First-principles data

| Compound | Space group | Case | Method | Remark | Result |
|---|---|---|---|---|---|
| β-silicon nitride | - | defect pair of a substitutional O impurity at the N site and a substitutional B impurity at the Si site, N site with 3 Si ligands, mean bond length 1.74 Å, net spin moment 1 μB when the charge is -1 and 0 μB when it is -2, metastable geometry at charge -1 | r2SCAN meta-GGA | one charge is never the lowest (negative U); the pair isn't bound at some charges; such energies were too low in their lab check | vertical photoionization energy (electron release from charge -2) 3.15 eV; vertical emission energy if radiative (hole capture at charge -2) 1.84 eV |
| zircon (ZrSiO4) | - | substitutional P impurity at the Si site, total magnetic moment 1 μB for q = -2 and 0 μB for q = -3, metastable configuration at q = -3 | DD-r2SCAN | one charge is never the lowest (negative U); a lower electronic state was found; such values missed their lab check | vertical photoionization energy (electron release from charge -3) 2.01 eV; vertical emission energy if radiative (hole capture at charge -3) 5.67 eV |
| alpha-quartz silica | - | defect pair of an interstitial H atom and a substitutional Al impurity at the Si site, spin state with total moment 1 μB for defect charge -1 and 0 μB for defect charge -2 | r2SCAN meta-GGA | one charge is never the lowest (negative U); the pair isn't bound at some charges; such energies were too low in their lab check | vertical photoionization energy (electron release from charge -2) 3.97 eV; vertical emission energy if radiative (hole capture at charge -2) 2.64 eV |
| β-gallium oxide | - | defect pair of interstitial O and an interstitial H atom, total magnetic moment 1 μB for q = 0 and 0 μB for q = -1, metastable configuration at q = -1 | r2SCAN meta-GGA | one charge is never the lowest (negative U); such energies were too low in their lab check | vertical photoionization energy (electron release from charge -1) 2.72 eV |
| InGaZnO4 | P2/m | N on O's site next to Sn on In's site, with its cations ordered, on the In site with 6 O neighbours at a mean 2.19 Å and the O site with 1 Ga + 3 In neighbours at a mean 2.15 Å, net spin 1 μB at charge +3 and 2 μB at charge +2, in a metastable form at charge +2 | r2SCAN meta-GGA | it has rearranged away from the named sites; one charge is never the lowest (negative U); the pair isn't bound at some charges; such energies were too low in their lab check | vertical photoionization energy (electron release from charge +2) 1.32 eV; vertical emission energy if radiative (hole capture at charge +2) 0.47 eV |
| HfZrO4 | Pc | S on O's site, on the O site with 1 Hf + 2 Zr neighbours at a mean 2.11 Å, net spin 0 μB at charge 0 and 1 μB at charge -1, in a metastable form at charge 0 | HSE06 hybrid DFT | such energies were too low in their lab check | vertical photoionization energy (electron release from charge -1) 1.21 eV |
| hexagonal lanthanum oxide | P-3m1, no. 164 | substitutional C impurity at the La site, spin state with total moment 1 μB for defect charge -4 and 0 μB for defect charge -5 | HISS | the same atoms are lower as another defect; an unsure charge correction; such values missed their lab check | vertical photoionization energy (electron release from charge -5) 1.94 eV |
| 2H-tungsten diselenide | - | interstitial H atom, spin state with total moment 0 μB for defect charge +1 and 1 μB for defect charge 0 | HSE06 hybrid DFT | such energies were too low in their lab check | vertical photoionization energy (electron release from charge 0) 0.66 eV; vertical emission energy if radiative (hole capture at charge 0) 0.78 eV |
| monoclinic hafnium oxide | P2_1/c, no. 14 | defect pair of an interstitial H atom and a substitutional Y impurity at the Hf site, spin state with total moment 0 μB for defect charge 0 and 1 μB for defect charge -1 | DD-r2SCAN | one charge is never the lowest (negative U); such values missed their lab check | vertical photoionization energy (electron release from charge -1) 1.59 eV |
| alpha-Al2O3 | R-3c | interstitial Cu, net spin 1 μB at charge 0 and 0 μB at charge -1, in a metastable form at charge -1 | HISS | one charge is never the lowest (negative U); such values missed their lab check | vertical photoionization energy (electron release from charge -1) 2.98 eV; vertical emission energy if radiative (hole capture at charge -1) 6.47 eV |
| diamond (carbon) | - | Pt at a substitutional site, spin state with total moment 3 μB for defect charge -1 and 2 μB for defect charge -2 | HISS | such values missed their lab check | vertical photoionization energy (electron release from charge -2) 0.49 eV; vertical emission energy if radiative (hole capture at charge -2) 5.53 eV; vertical photoionization energy (hole release from charge -1) 5.98 eV |
| bixbyite indium oxide | Ia-3, no. 206 | substitutional Tc impurity at the In site, In site with 6 O ligands, mean bond length 2.19 Å, net spin moment 2 μB when the charge is +2 and 3 μB when it is +1, metastable geometry at charge +1 | r2SCAN meta-GGA | such energies were too low in their lab check | vertical photoionization energy (electron release from charge +1) 1.46 eV |